Computed values

Within LDA, L12 Pt3Ag in Pm-3m (+2.4% biaxial strain in the (001) plane) (remark: without LO-TO splitting) is found to have a highest-frequency Γ mode without LO–TO splitting of 218 cm^-1.

Within rVV10, bismuthinite (Bi2S3) in Pnma (+2.4% shear strain between [010] and [100]) (remark: without LO-TO splitting) is found to have a highest-frequency Γ mode without LO–TO splitting of 279 cm^-1.